| compound | symmetry | case | functional | result |
|---|---|---|---|---|
| ZrWO₄ (zirconium tungsten oxide) | P2/c, monoclinic | - | r²SCAN+U, with HSE06's ε∞ | highest Γ-point phonon frequency including LO–TO splitting 777 cm^-1; refractive index for light polarised along the slowest principal axis 2.43 |
| YTe₂ (yttrium telluride) | P4/nmm, tetragonal | (110) surface | r²SCAN+rVV10 | work function Φ 4.37 eV |
| Ir5In2Sn5 | I4mm | - | r²SCAN | clean-limit coherence length (r2SCAN) 605 nm; clean-limit London penetration depth (r2SCAN) 89 nm; λ⟨ω²⟩ (r2SCAN) 93 meV²; ω_log (r2SCAN) 12.3 meV |
| Sc-Co-Al compound Sc₂Co₃Al | R3̄m, rhombohedral | - | r²SCAN | volume per atom 14.7 A^3/atom |
| Ge₃LiSbTe₅ | R3m, rhombohedral | - | HSE06+D3 | total magnetic moment per atom 0.00 μB per atom |
| double perovskite Sr2AlTaO6 | Fm-3m | - | r²SCAN | total magnetic moment per atom 0.00 μB per atom |
| Li-Mg-Cu compound LiMg₃Cu₈ | R3m, rhombohedral | - | phonons alone in r²SCAN, at 300 K | conduction-electron mean free path at room temperature calculated with r2SCAN plus any correction for spin-orbit interaction 16.0 nm; r2SCAN electron-phonon resistivity at room temperature, SOC-corrected where applicable 8.04 μΩ cm |
| HfZr5N4 | C2/m | - | the Boltzmann equation for a metal (r²SCAN, scaled by Ziman's formula, with PBEsol's spin-orbit correction) | ρph(77 K) from Ziman's formula (r2SCAN, with any SOC correction) 6.51 μΩ cm |